First-principles data

A neutral copper-site vacancy (V_{Cu}) in monoclinic Ga7Cu2Y3 in C2/m (calculated in a cell of 36 atoms) was studied in r2SCAN, where its mean outward shift of the defect site's first shell of neighbours equals -0.093 Å and its largest shift of a host atom equals 0.124 Å. Within r2SCAN, a neutral Ta-on-Nb antisite (6-fold site) in Ta2Nb3C4 in C2/m (27-atom cell) is found to have a mean outward shift of the defect site's first shell of neighbours of -0.012 Å and a largest shift of a host atom of 0.012 Å. Neutral antisite tantalum on the selenium sublattice (Ta_{Se}) (next to 1 Sn and 2 Ta) in monoclinic SnTa2HfSe8 in P2/m (calculated in a cell of 36 atoms) was studied in r²SCAN+D3(BJ), where its mean outward shift of the defect site's first shell of neighbours equals -0.242 Å and its largest shift of a host atom equals 1.293 Å. Within PBEsol, a neutral indium-site vacancy (V_{In}) (next to 1 Ag and 8 Au) in monoclinic In3AgAu6 in P21/m (calculated in a cell of 40 atoms) is found to have a mean outward shift of the defect site's first shell of neighbours of -0.155 Å and a largest shift of a host atom of 0.915 Å. Within PBEsol, a neutral gold-site vacancy (V_{Au}) (site 2 of 3) in tetragonal Au7Mn in I4/mmm (calculated in a cell of 32 atoms) is found to have a mean outward shift of the defect site's first shell of neighbours of -0.054 Å and a largest shift of a host atom of 0.111 Å. Within r2SCAN, a neutral calcium-site vacancy (V_{Ca}) (next to 7 Cu) in orthorhombic AlCu3Ca4 in Pmm2 (calculated in a cell of 32 atoms) is found to have a mean outward shift of the defect site's first shell of neighbours of 0.078 Å and a largest shift of a host atom of 0.251 Å. A neutral yttrium-site vacancy (V_{Y}) (site 1 of 3) in orthorhombic Y4S3O4 in Amm2 (calculated in a cell of 33 atoms) was studied in r2SCAN, where its mean outward shift of the defect site's first shell of neighbours equals 0.211 Å and its largest shift of a host atom equals 0.264 Å. Within r2SCAN, a neutral Al vacancy (site 2 of 2) in InAl2N3 in R3 (24-atom cell) is found to have a mean outward shift of the defect site's first shell of neighbours of 0.212 Å and a largest shift of a host atom of 0.354 Å. Within r2SCAN, a neutral gallium-site vacancy (V_{Ga}) (next to 1 As, 1 Ga and 2 P) in monoclinic ordered GaP0.5As0.5 in P21/m (calculated in a cell of 32 atoms) is found to have a mean outward shift of the defect site's first shell of neighbours of 0.034 Å and a largest shift of a host atom of 0.574 Å. Within r2SCAN, a neutral iron-site vacancy (V_{Fe}) in rhombohedral Ni4PtFe3 in R-3m (calculated in a cell of 32 atoms) is found to have a mean outward shift of the defect site's first shell of neighbours of -0.044 Å and a largest shift of a host atom of 0.119 Å. Within r2SCAN, a neutral aluminum-site vacancy (V_{Al}) (site 1 of 2) in tetragonal ordered In0.25Al0.75Sb in I-42m (calculated in a cell of 32 atoms) is found to have a mean outward shift of the defect site's first shell of neighbours of -0.183 Å and a largest shift of a host atom of 0.204 Å. Within r2SCAN, a neutral S vacancy (site 4 of 4) in Sc5S7 in C2/m (36-atom cell) is found to have a mean outward shift of the defect site's first shell of neighbours of 0.175 Å and a largest shift of a host atom of 0.186 Å. A neutral nitrogen-site vacancy (V_{N}) (site 4 of 4) in monoclinic Hf4CN3 in C2/m (calculated in a cell of 48 atoms) was studied in r2SCAN, where its mean outward shift of the defect site's first shell of neighbours equals 0.020 Å and its largest shift of a host atom equals 0.035 Å. A neutral aluminum-site vacancy (V_{Al}) in tetragonal Al2Se3 in I41md (calculated in a cell of 30 atoms) was studied in r2SCAN, where its mean outward shift of the defect site's first shell of neighbours equals -0.326 Å and its largest shift of a host atom equals 1.037 Å. A neutral oxygen-site vacancy (V_{O}) (next to 6 Ba) in tetragonal CrBa3O5 in I4/mcm (calculated in a cell of 36 atoms) was studied in r2SCAN, where its mean outward shift of the defect site's first shell of neighbours equals 0.120 Å and its largest shift of a host atom equals 0.167 Å. A neutral Nb-on-Ta antisite (site 1 of 2) in Ta2NbWSi8 in P2/m (24-atom cell) was studied in r2SCAN, where its mean outward shift of the defect site's first shell of neighbours equals 0.000 Å and its largest shift of a host atom equals 0.002 Å.